Relaxed structures from a DFT study of Sb on B's site at the coherent twin boundary on (111) in BAs (F-43m); a rotation twin

They can include metastable forms, forms that only their symmetry keeps from distorting, and reference structures, such as a clean host or a free molecule. Many lattices were held, and may come from another functional. Learned potentials proposed many of the starting structures, and made any amorphous part.

A periodic cell with the fault and a point defect at one site (144 As, 143 B and 1 Sb atoms), relaxed in r2SCAN:
288
Lattice="10.1538 -5.8623 0 0 11.7246 0 0 0 33.2042" pbc="T T T"
As 5.071 -2.922 2.026
As 8.465 -2.927 2.035
As 0.005 0.003 2.046
As 3.392 0.007 2.032
As 6.774 0.003 2.041
As 1.701 2.934 2.032
As 5.101 2.945 2.01
As 8.469 2.933 2.033
As 0.005 5.854 2.026
As 3.389 5.866 2.041
As 6.774 5.869 2.034
As 1.697 8.796 2.035
B 6.76 -3.896 2.704
B 1.697 -0.975 2.733
B 5.078 -0.972 2.727
B 8.466 -0.977 2.729
B 0.004 1.958 2.733
B 3.421 1.976 2.673
B 6.78 1.96 2.723
B 1.697 4.885 2.727
B 5.087 4.892 2.723
B 8.466 4.888 2.732
B 0.006 7.803 2.704
B 3.386 7.821 2.729
As 3.436 1.984 4.731
As 6.742 -3.887 4.766
As 1.694 -0.976 4.81
As 5.079 -0.969 4.801
As 8.464 -0.982 4.804
As 0.001 1.956 4.81
As 6.784 1.953 4.798
As 1.7 4.884 4.801
As 5.083 4.899 4.798
As 8.457 4.883 4.809
As 0.004 7.784 4.766
As 3.381 7.821 4.804
B 1.745 1.008 5.396
B 10.152 3.861 5.447
B 8.419 6.862 5.447
B 3.387 -1.95 5.502
B 6.765 -1.946 5.494
B 5.099 0.983 5.486
B 8.468 0.967 5.493
B 0.004 3.909 5.502
B 3.401 3.925 5.486
B 6.766 3.907 5.5
B 1.697 6.833 5.494
B 5.071 6.85 5.493
As 2.381 1.375 7.299
As 10.124 3.584 7.485
As 8.166 6.976 7.485
As 10.151 -1.965 7.578
As 6.736 -1.92 7.573
As 8.462 0.924 7.576
As 5.163 0.982 7.575
As 6.767 3.907 7.578
As 3.432 3.981 7.575
As 1.705 6.794 7.573
As 5.031 6.866 7.576
As 3.373 9.773 7.578
Sb 0.204 0.118 8.183
B 5.068 -2.918 8.271
B 8.407 -2.881 8.272
B 3.498 -0.008 8.28
B 6.806 -0.011 8.28
B 5.09 2.939 8.273
B 8.413 2.854 8.282
B 1.742 3.034 8.28
B 0.007 5.848 8.271
B 3.393 5.9 8.28
B 6.678 5.859 8.282
B 1.709 8.721 8.272
As 8.446 -2.931 10.373
As 3.382 0.003 10.373
As 6.768 -0.008 10.371
As 10.149 -0.006 10.368
As 1.693 2.928 10.373
As 5.074 2.929 10.369
As 8.452 2.913 10.378
As 3.377 5.865 10.371
As 6.748 5.863 10.378
As 1.685 8.78 10.373
As 5.069 8.792 10.368
As 10.121 5.843 10.699
B 6.758 -1.958 11.076
B 10.15 -1.96 11.064
B 1.712 0.989 11.126
B 5.073 0.976 11.072
B 8.456 0.964 11.078
B 3.382 3.905 11.072
B 6.762 3.904 11.069
B 10.142 3.851 11.13
B 1.684 6.831 11.075
B 5.063 6.841 11.078
B 8.406 6.858 11.13
B 3.378 9.77 11.064
As 6.759 -1.956 13.147
As 10.148 -1.957 13.138
As 5.075 0.977 13.143
As 8.457 0.968 13.149
As 3.384 3.907 13.143
As 6.764 3.905 13.142
As 1.685 6.832 13.147
As 5.067 6.84 13.149
As 3.379 9.767 13.138
As 1.71 0.987 13.183
As 10.147 3.873 13.188
As 8.428 6.851 13.187
B 10.147 -3.906 13.841
B 5.07 -0.978 13.832
B 8.454 -0.984 13.834
B 6.766 1.95 13.833
B 1.688 4.879 13.832
B 5.072 4.885 13.833
B 8.451 4.879 13.843
B 3.375 7.813 13.834
B 1.691 10.741 13.841
B 10.148 1.927 13.862
B 3.397 1.961 13.855
B 6.743 7.825 13.862
As 10.148 -3.908 15.911
As 5.071 -0.979 15.905
As 8.457 -0.982 15.907
As 10.149 1.941 15.923
As 3.388 1.956 15.918
As 6.766 1.952 15.906
As 1.688 4.881 15.905
As 5.073 4.883 15.906
As 8.454 4.881 15.913
As 3.378 7.815 15.907
As 6.755 7.819 15.923
As 1.69 10.743 15.911
B 8.455 -2.933 16.601
B 3.382 -0.001 16.599
B 6.764 -0.003 16.594
B 10.149 -0.01 16.604
B 1.69 2.93 16.599
B 5.077 2.932 16.602
B 8.457 2.926 16.6
B 3.38 5.86 16.594
B 6.762 5.861 16.6
B 10.149 5.86 16.595
B 1.687 8.788 16.601
B 5.066 8.795 16.604
As 8.458 -2.932 18.67
As 3.382 -0.002 18.668
As 6.766 -0.002 18.665
As 10.151 -0.006 18.671
As 1.689 2.93 18.668
As 5.076 2.931 18.67
As 8.458 2.929 18.669
As 3.381 5.861 18.665
As 6.765 5.86 18.669
As 10.151 5.861 18.666
As 1.689 8.792 18.67
As 5.07 8.794 18.671
B 6.765 -1.955 19.356
B 10.151 -1.957 19.36
B 1.689 0.976 19.356
B 5.074 0.976 19.356
B 8.458 0.974 19.356
B 3.382 3.907 19.356
B 6.767 3.907 19.359
B 10.15 3.907 19.356
B 1.689 6.837 19.357
B 5.073 6.838 19.356
B 8.458 6.838 19.356
B 3.38 9.77 19.36
As 6.767 -1.954 21.426
As 10.152 -1.956 21.428
As 1.69 0.976 21.425
As 5.075 0.976 21.426
As 8.459 0.976 21.426
As 3.383 3.908 21.426
As 6.768 3.908 21.427
As 10.152 3.908 21.426
As 1.691 6.838 21.426
As 5.074 6.839 21.426
As 8.46 6.838 21.426
As 3.382 9.771 21.428
B 10.152 -3.909 22.115
B 5.075 -0.977 22.115
B 8.46 -0.978 22.115
B 3.383 1.954 22.114
B 6.767 1.953 22.115
B 10.152 1.953 22.114
B 1.691 4.884 22.115
B 5.075 4.885 22.115
B 8.46 4.885 22.115
B 3.383 7.816 22.115
B 6.767 7.816 22.114
B 1.69 10.747 22.115
As 6.769 -3.908 24.182
As 1.692 -0.976 24.182
As 5.077 -0.976 24.183
As 8.461 -0.977 24.183
As 0 1.954 24.182
As 3.384 1.955 24.182
As 6.769 1.954 24.183
As 1.692 4.886 24.183
As 5.077 4.886 24.183
As 8.462 4.886 24.183
As 0 7.817 24.182
As 3.384 7.817 24.183
B 5.077 -2.931 24.872
B 8.461 -2.931 24.872
B 0 0.001 24.872
B 3.384 0.001 24.872
B 6.769 0 24.872
B 1.692 2.931 24.872
B 5.077 2.932 24.872
B 8.461 2.932 24.872
B 0 5.863 24.872
B 3.384 5.863 24.872
B 6.769 5.863 24.872
B 1.692 8.794 24.872
As 5.078 -2.93 26.963
As 8.463 -2.93 26.963
As 0.002 0.002 26.961
As 3.386 0.001 26.963
As 6.77 0.001 26.962
As 1.694 2.932 26.963
As 5.078 2.932 26.963
As 8.463 2.933 26.963
As 0.001 5.864 26.963
As 3.386 5.863 26.962
As 6.771 5.864 26.963
As 1.693 8.795 26.963
B 6.771 -3.907 27.657
B 1.694 -0.975 27.656
B 5.079 -0.976 27.656
B 8.463 -0.975 27.656
B 0.002 1.955 27.656
B 3.386 1.956 27.657
B 6.771 1.955 27.656
B 1.694 4.887 27.656
B 5.078 4.887 27.656
B 8.465 4.888 27.654
B 0.002 7.818 27.657
B 3.386 7.817 27.656
As 6.772 -3.906 29.723
As 1.695 -0.975 29.721
As 5.079 -0.975 29.722
As 8.463 -0.975 29.722
As 0.003 1.956 29.721
As 3.387 1.956 29.724
As 6.772 1.956 29.722
As 1.695 4.887 29.722
As 5.08 4.888 29.722
As 8.467 4.889 29.719
As 0.003 7.819 29.723
As 3.387 7.818 29.722
B 8.466 -4.883 30.411
B 3.386 -1.952 30.407
B 6.772 -1.951 30.411
B 1.695 0.979 30.412
B 5.08 0.979 30.411
B 8.464 0.979 30.411
B 0.002 3.91 30.407
B 3.387 3.911 30.411
B 6.776 3.913 30.404
B 1.695 6.841 30.411
B 5.08 6.841 30.411
B 0.004 9.774 30.411
As 8.467 -4.882 32.481
As 3.386 -1.951 32.474
As 6.772 -1.951 32.481
As 1.696 0.98 32.483
As 5.082 0.981 32.481
As 8.465 0.979 32.481
As 0.003 3.909 32.474
As 3.39 3.912 32.481
As 6.78 3.915 32.469
As 1.696 6.841 32.481
As 5.08 6.842 32.481
As 0.005 9.774 32.481
B 5.076 -2.926 33.163
B 8.466 -2.928 33.168
B 0.004 0.003 33.175
B 3.388 0 33.168
B 6.774 0.003 33.172
B 1.694 2.935 33.168
B 5.094 2.941 33.154
B 8.467 2.936 33.167
B 0.004 5.859 33.163
B 3.389 5.865 33.172
B 6.776 5.866 33.167
B 1.697 8.796 33.168

A periodic cell with the fault and a point defect at one site (144 As, 143 B and 1 Sb atoms), relaxed in r2SCAN:
288
Lattice="10.1538 -5.8623 0 0 11.7246 0 0 0 33.2042" pbc="T T T"
As 8.455 -2.931 2.035
As 3.382 0.003 2.036
As 6.767 0 2.043
As 10.152 -0.013 2.028
As 1.69 2.931 2.038
As 5.085 2.937 2.029
As 8.459 2.93 2.038
As 3.382 5.862 2.043
As 6.765 5.866 2.035
As 10.151 5.863 2.049
As 1.687 8.792 2.036
As 5.055 8.804 2.013
B 10.152 -3.908 2.736
B 5.07 -0.974 2.726
B 8.46 -0.981 2.73
B 10.15 1.936 2.706
B 3.396 1.963 2.707
B 6.77 1.955 2.731
B 1.691 4.882 2.731
B 5.078 4.887 2.73
B 8.46 4.884 2.737
B 3.376 7.819 2.726
B 6.736 7.834 2.677
B 1.691 10.747 2.735
As 6.72 7.843 4.735
As 5.073 -0.967 4.8
As 8.455 -0.982 4.804
As 10.152 1.916 4.767
As 0.001 1.953 4.813
As 3.413 1.971 4.769
As 6.774 1.955 4.806
As 1.693 4.877 4.806
As 5.077 4.89 4.804
As 8.462 4.882 4.814
As 3.373 7.813 4.8
As 1.699 10.742 4.812
B 1.735 0.996 5.45
B 8.408 6.869 5.4
B 0.006 9.717 5.447
B 10.152 -1.956 5.504
B 6.755 -1.942 5.489
B 5.084 0.984 5.495
B 8.459 0.966 5.496
B 3.391 3.912 5.496
B 6.769 3.908 5.504
B 1.689 6.826 5.495
B 5.057 6.842 5.489
B 3.39 9.766 5.502
As 7.805 -4.505 7.317
As 1.991 1.115 7.488
As 0.034 9.424 7.482
As 6.723 -1.887 7.577
As 8.449 0.928 7.576
As 5.123 0.998 7.576
As 0.006 3.896 7.58
As 3.419 3.939 7.576
As 6.783 3.908 7.58
As 1.697 6.78 7.577
As 4.994 6.843 7.576
As 3.389 9.766 7.58
Sb 9.962 5.955 8.183
B 5.067 -2.926 8.274
B 8.413 -2.831 8.282
B 3.477 -0.005 8.285
B 6.758 0.031 8.281
B 10.151 -0.017 8.272
B 5.089 2.939 8.271
B 8.445 2.855 8.274
B 1.747 2.982 8.275
B 3.353 5.848 8.281
B 6.657 5.853 8.28
B 1.745 8.708 8.284
As 5.081 -2.934 10.37
As 8.46 -2.935 10.375
As 3.406 -0.001 10.378
As 6.775 0.001 10.373
As 1.709 2.931 10.374
As 5.085 2.927 10.369
As 8.47 2.916 10.373
As 0.007 5.855 10.369
As 3.387 5.853 10.373
As 6.772 5.864 10.374
As 1.702 8.772 10.378
As 0.031 -0.017 10.701
B 8.44 -4.873 11.128
B 6.771 -1.958 11.074
B 1.748 0.995 11.13
B 5.091 0.976 11.079
B 8.47 0.968 11.076
B 0.004 3.902 11.065
B 3.396 3.903 11.077
B 6.776 3.905 11.064
B 1.699 6.825 11.08
B 5.082 6.838 11.073
B 0.011 9.713 11.129
B 3.392 9.764 11.069
As 6.771 -1.956 13.145
As 5.088 0.976 13.15
As 8.469 0.968 13.148
As 0.006 3.903 13.139
As 3.395 3.905 13.148
As 6.776 3.903 13.139
As 1.698 6.829 13.15
As 5.079 6.838 13.145
As 3.391 9.766 13.142
As 8.445 -4.877 13.185
As 1.726 0.988 13.188
As 0.007 9.735 13.187
B 1.703 -0.984 13.844
B 5.082 -0.979 13.834
B 8.466 -0.984 13.833
B 6.779 1.95 13.835
B 0.007 1.955 13.843
B 1.7 4.877 13.835
B 5.085 4.884 13.833
B 8.464 4.877 13.842
B 3.388 7.811 13.835
B 6.757 -3.902 13.856
B 3.412 1.961 13.863
B 0.007 7.788 13.862
As 6.766 -3.907 15.919
As 1.7 -0.982 15.914
As 5.081 -0.98 15.907
As 8.467 -0.982 15.906
As 0.006 1.953 15.913
As 3.399 1.956 15.924
As 6.776 1.951 15.908
As 1.697 4.88 15.908
As 5.084 4.882 15.906
As 8.465 4.879 15.913
As 0.005 7.802 15.923
As 3.389 7.813 15.907
B 5.077 -2.932 16.604
B 8.464 -2.934 16.6
B 0.005 -0.004 16.597
B 3.392 -0.002 16.601
B 6.774 -0.004 16.595
B 1.7 2.928 16.602
B 5.088 2.931 16.605
B 8.467 2.925 16.602
B 0.005 5.852 16.605
B 3.39 5.858 16.595
B 6.773 5.86 16.6
B 1.698 8.787 16.601
As 5.078 -2.932 18.671
As 8.465 -2.933 18.67
As 0.004 -0.003 18.668
As 3.389 -0.003 18.67
As 6.773 -0.003 18.667
As 1.697 2.929 18.671
As 5.085 2.931 18.673
As 8.465 2.928 18.671
As 0.004 5.855 18.672
As 3.389 5.859 18.667
As 6.773 5.86 18.67
As 1.697 8.79 18.67
B 8.465 -4.888 19.357
B 3.387 -1.956 19.361
B 6.772 -1.956 19.357
B 1.696 0.974 19.357
B 5.082 0.975 19.358
B 8.465 0.973 19.358
B 0.003 3.904 19.361
B 3.389 3.906 19.358
B 6.774 3.907 19.361
B 1.696 6.835 19.357
B 5.08 6.837 19.357
B 0.004 9.768 19.357
As 8.464 -4.887 21.427
As 3.387 -1.956 21.429
As 6.772 -1.956 21.427
As 1.695 0.975 21.427
As 5.08 0.975 21.427
As 8.464 0.974 21.427
As 0.003 3.905 21.429
As 3.388 3.906 21.427
As 6.773 3.907 21.429
As 1.695 6.837 21.427
As 5.079 6.837 21.427
As 0.003 9.768 21.427
B 6.772 -3.91 22.115
B 1.695 -0.979 22.116
B 5.079 -0.979 22.116
B 8.464 -0.98 22.116
B 0.003 1.951 22.116
B 3.387 1.952 22.115
B 6.772 1.952 22.116
B 1.695 4.883 22.116
B 5.08 4.883 22.116
B 8.464 4.883 22.116
B 0.003 7.814 22.115
B 3.387 7.814 22.116
As 6.771 -3.91 24.184
As 1.694 -0.979 24.184
As 5.079 -0.979 24.184
As 8.463 -0.979 24.184
As 0.002 1.952 24.184
As 3.387 1.952 24.184
As 6.771 1.952 24.184
As 1.694 4.884 24.184
As 5.079 4.884 24.184
As 8.463 4.884 24.184
As 0.002 7.815 24.184
As 3.386 7.815 24.184
B 5.078 -2.933 24.874
B 8.463 -2.933 24.874
B 0.001 -0.001 24.873
B 3.386 -0.002 24.874
B 6.771 -0.002 24.873
B 1.694 2.929 24.873
B 5.079 2.929 24.874
B 8.463 2.929 24.874
B 0.002 5.861 24.873
B 3.386 5.861 24.873
B 6.771 5.861 24.874
B 1.694 8.792 24.874
As 5.078 -2.932 26.965
As 8.462 -2.933 26.965
As 0 -0.001 26.963
As 3.385 -0.001 26.965
As 6.77 -0.002 26.964
As 1.693 2.93 26.965
As 5.078 2.93 26.965
As 8.462 2.93 26.965
As 0.001 5.861 26.964
As 3.385 5.861 26.964
As 6.77 5.861 26.965
As 1.693 8.792 26.964
B 6.77 -3.909 27.659
B 1.691 -0.977 27.656
B 5.078 -0.978 27.658
B 8.462 -0.978 27.658
B 0 1.952 27.657
B 3.385 1.953 27.659
B 6.77 1.952 27.658
B 1.693 4.884 27.658
B 5.077 4.884 27.658
B 8.462 4.885 27.657
B 0.001 7.815 27.659
B 3.385 7.815 27.658
As 1.689 -0.977 29.721
As 5.076 -0.978 29.724
As 8.461 -0.978 29.724
As -0.001 1.953 29.723
As 3.384 1.953 29.726
As 6.769 1.953 29.724
As 1.692 4.884 29.724
As 5.076 4.884 29.723
As 8.461 4.885 29.723
As -0.001 7.816 29.726
As 3.384 7.816 29.724
As 6.769 7.815 29.726
B 8.462 -4.886 30.414
B 3.38 -1.952 30.406
B 6.769 -1.954 30.413
B 1.691 0.976 30.413
B 5.077 0.976 30.413
B 8.461 0.976 30.413
B 0 3.907 30.409
B 3.384 3.908 30.413
B 6.77 3.907 30.409
B 10.153 3.909 30.413
B 1.692 6.839 30.413
B 5.076 6.838 30.413
As 6.766 -1.954 32.483
As 1.689 0.977 32.484
As 5.076 0.977 32.484
As 8.46 0.975 32.484
As -0.001 3.905 32.476
As 3.384 3.908 32.484
As 6.77 3.908 32.476
As 10.151 3.909 32.484
As 1.691 6.838 32.484
As 5.074 6.839 32.483
As 8.46 6.838 32.485
As 3.376 9.774 32.472
B 8.463 -2.931 33.17
B 3.381 0 33.17
B 6.768 0 33.175
B 10.153 -0.007 33.166
B 1.69 2.931 33.171
B 5.081 2.933 33.166
B 8.459 2.931 33.171
B 3.383 5.861 33.175
B 6.768 5.859 33.171
B 10.152 5.862 33.177
B 1.689 8.795 33.17
B 5.063 8.8 33.157

A periodic cell with the fault and a point defect at one site (144 As, 143 B and 1 Sb atoms), relaxed in r2SCAN:
288
Lattice="10.1538 -5.8623 0 0 11.7246 0 0 0 33.2042" pbc="T T T"
As 5.063 -2.922 2.023
As 8.459 -2.931 2.038
As 3.386 0.002 2.039
As 6.77 0.001 2.044
As 1.694 2.931 2.039
As 5.089 2.938 2.028
As 8.463 2.93 2.04
As 0.001 5.846 2.023
As 3.386 5.863 2.043
As 6.77 5.864 2.04
As 1.691 8.792 2.038
As 0.001 0 2.052
B 6.748 -3.895 2.697
B 1.693 -0.977 2.739
B 5.074 -0.974 2.73
B 8.462 -0.981 2.73
B 0 1.954 2.738
B 3.401 1.964 2.705
B 6.773 1.956 2.731
B 1.694 4.881 2.73
B 5.081 4.888 2.731
B 8.464 4.886 2.742
B 0.001 7.792 2.697
B 3.381 7.819 2.729
As 10.153 -3.904 4.817
As 5.073 -0.97 4.804
As 8.456 -0.984 4.804
As 3.419 1.973 4.764
As 6.776 1.954 4.806
As 1.697 4.877 4.804
As 5.08 4.89 4.806
As 8.462 4.884 4.821
As 0 7.767 4.755
As 3.376 7.814 4.803
As 6.727 7.84 4.755
As 1.695 10.743 4.817
B 8.406 -4.851 5.429
B 1.737 1.002 5.442
B 0.003 9.704 5.432
B 6.757 -1.946 5.492
B 5.087 0.982 5.494
B 8.458 0.962 5.493
B 0 3.912 5.504
B 3.394 3.913 5.494
B 6.768 3.907 5.505
B 1.694 6.824 5.493
B 5.063 6.843 5.493
B 3.389 9.767 5.504
As 8.033 -4.622 7.432
As 0.016 9.273 7.436
As 2.037 1.173 7.47
As 3.388 -1.955 7.58
As 6.723 -1.902 7.574
As 8.44 0.915 7.574
As 5.129 0.992 7.574
As 0.002 3.907 7.58
As 3.425 3.944 7.574
As 6.777 3.911 7.58
As 1.714 6.771 7.574
As 5.013 6.849 7.574
Sb 10.097 5.831 8.164
B 5.071 -2.927 8.271
B 8.405 -2.833 8.281
B 3.479 0.002 8.281
B 6.756 0.003 8.279
B 8.419 2.836 8.277
B 5.087 2.935 8.269
B 1.744 3.007 8.28
B 3.381 5.848 8.279
B 0.002 5.851 8.271
B 6.666 5.869 8.278
B 1.751 8.693 8.281
As 5.077 -2.932 10.366
As 8.446 -2.923 10.373
As 3.399 0.005 10.373
As 6.766 -0.001 10.37
As 1.706 2.937 10.372
As 5.078 2.929 10.365
As 8.464 2.914 10.37
As 0.002 5.858 10.366
As 3.384 5.856 10.369
As 6.757 5.869 10.37
As 1.693 8.772 10.373
As 0.005 0 10.693
B 8.42 -4.861 11.115
B 6.762 -1.951 11.074
B 1.738 1.001 11.117
B 5.083 0.98 11.074
B 8.463 0.968 11.072
B 0 3.906 11.058
B 3.392 3.908 11.074
B 6.772 3.907 11.055
B 1.693 6.828 11.074
B 5.072 6.842 11.072
B 0.002 9.719 11.115
B 3.385 9.768 11.059
As 3.386 -1.956 13.134
As 6.766 -1.952 13.144
As 5.084 0.979 13.144
As 8.464 0.97 13.143
As 0.002 3.907 13.134
As 3.392 3.908 13.144
As 6.771 3.907 13.132
As 1.694 6.831 13.144
As 5.075 6.841 13.143
As 8.44 -4.872 13.177
As 1.719 0.99 13.179
As 0.003 9.741 13.177
B 1.699 -0.981 13.835
B 5.077 -0.976 13.83
B 8.462 -0.981 13.829
B 0.002 1.958 13.835
B 6.775 1.953 13.828
B 1.695 4.88 13.829
B 5.081 4.886 13.828
B 8.459 4.881 13.834
B 3.384 7.815 13.829
B 6.752 -3.898 13.852
B 3.407 1.964 13.855
B 0.003 7.792 13.852
As 6.764 -3.904 15.915
As 1.697 -0.979 15.907
As 5.077 -0.977 15.902
As 8.464 -0.979 15.902
As 0.002 1.956 15.907
As 3.395 1.958 15.917
As 6.773 1.955 15.901
As 1.694 4.883 15.902
As 5.081 4.885 15.901
As 8.462 4.884 15.906
As 0.002 7.807 15.915
As 3.386 7.817 15.902
B 5.074 -2.929 16.599
B 8.462 -2.93 16.595
B 0.002 0 16.591
B 3.389 0.001 16.596
B 6.771 0 16.589
B 1.696 2.932 16.596
B 5.085 2.934 16.599
B 8.464 2.929 16.595
B 0.002 5.856 16.599
B 3.387 5.862 16.589
B 6.77 5.863 16.595
B 1.695 8.791 16.595
As 5.077 -2.929 18.667
As 8.463 -2.93 18.666
As 0.003 0 18.663
As 3.387 0 18.666
As 6.772 0.001 18.662
As 1.694 2.932 18.666
As 5.082 2.934 18.667
As 8.464 2.932 18.665
As 0.002 5.86 18.667
As 3.387 5.863 18.662
As 6.771 5.863 18.665
As 1.695 8.794 18.666
B 8.464 -4.885 19.353
B 3.386 -1.953 19.356
B 6.771 -1.953 19.353
B 1.695 0.978 19.353
B 5.08 0.978 19.353
B 8.464 0.977 19.353
B 0.002 3.907 19.357
B 3.387 3.909 19.353
B 6.773 3.91 19.357
B 1.695 6.839 19.353
B 5.078 6.84 19.353
B 0.002 9.771 19.353
As 8.464 -4.885 21.424
As 3.387 -1.953 21.425
As 6.772 -1.953 21.424
As 1.695 0.978 21.424
As 5.08 0.978 21.424
As 8.464 0.978 21.423
As 0.002 3.908 21.425
As 3.387 3.909 21.423
As 6.773 3.91 21.426
As 1.695 6.84 21.423
As 5.079 6.84 21.423
As 0.003 9.772 21.424
B 6.772 -3.907 22.112
B 1.695 -0.976 22.113
B 5.079 -0.976 22.113
B 8.464 -0.976 22.113
B 0.002 1.954 22.113
B 3.387 1.955 22.112
B 6.772 1.955 22.113
B 1.695 4.886 22.113
B 5.079 4.886 22.113
B 8.464 4.886 22.114
B 0.002 7.817 22.112
B 3.387 7.817 22.113
As 6.772 -3.907 24.181
As 1.695 -0.976 24.182
As 5.08 -0.976 24.182
As 8.464 -0.976 24.182
As 0.002 1.955 24.182
As 3.387 1.955 24.181
As 6.772 1.955 24.182
As 1.695 4.886 24.181
As 5.079 4.886 24.182
As 8.464 4.886 24.182
As 0.003 7.817 24.181
As 3.387 7.817 24.182
B 5.079 -2.93 24.872
B 8.464 -2.93 24.872
B 0.002 0.001 24.872
B 3.387 0.001 24.872
B 6.772 0.001 24.872
B 1.695 2.932 24.871
B 5.079 2.932 24.872
B 8.464 2.932 24.872
B 0.003 5.863 24.872
B 3.387 5.863 24.872
B 6.772 5.863 24.872
B 1.695 8.794 24.872
As 5.079 -2.931 26.963
As 8.463 -2.93 26.963
As 0.002 0.001 26.962
As 3.386 0.001 26.963
As 6.771 0.001 26.963
As 1.694 2.932 26.963
As 5.079 2.932 26.963
As 8.464 2.932 26.963
As 0.002 5.863 26.963
As 3.387 5.863 26.963
As 6.771 5.863 26.964
As 1.694 8.794 26.963
B 6.772 -3.907 27.658
B 1.694 -0.976 27.657
B 5.079 -0.976 27.657
B 8.463 -0.976 27.657
B 0.002 1.954 27.657
B 3.387 1.955 27.658
B 6.771 1.955 27.657
B 1.695 4.886 27.657
B 5.079 4.886 27.657
B 8.464 4.886 27.657
B 0.002 7.817 27.658
B 3.387 7.817 27.657
As 6.771 -3.908 29.726
As 1.693 -0.976 29.723
As 5.079 -0.976 29.723
As 8.463 -0.976 29.724
As 0.002 1.953 29.723
As 3.386 1.955 29.725
As 6.771 1.955 29.724
As 1.694 4.886 29.723
As 5.079 4.886 29.724
As 8.464 4.886 29.723
As 0.002 7.817 29.726
As 3.386 7.817 29.724
B 8.464 -4.885 30.414
B 3.385 -1.952 30.408
B 6.771 -1.953 30.414
B 1.693 0.977 30.414
B 5.079 0.978 30.414
B 8.463 0.978 30.414
B 0.002 3.907 30.408
B 3.386 3.909 30.413
B 6.773 3.91 30.409
B 1.695 6.84 30.413
B 5.079 6.84 30.414
B 0.002 9.772 30.414
As 8.464 -4.885 32.486
As 3.382 -1.951 32.476
As 6.769 -1.953 32.484
As 1.693 0.977 32.485
As 5.079 0.978 32.484
As 8.463 0.977 32.484
As 0.002 3.904 32.475
As 3.387 3.909 32.484
As 6.774 3.91 32.478
As 1.693 6.839 32.484
As 5.078 6.84 32.484
As 0.001 9.772 32.486
B 5.07 -2.926 33.163
B 8.464 -2.931 33.172
B 0.002 0.001 33.179
B 3.385 0 33.172
B 6.771 0.001 33.175
B 1.693 2.931 33.172
B 5.084 2.935 33.166
B 8.463 2.933 33.173
B 0.001 5.854 33.163
B 3.386 5.863 33.175
B 6.772 5.862 33.173
B 1.694 8.796 33.172
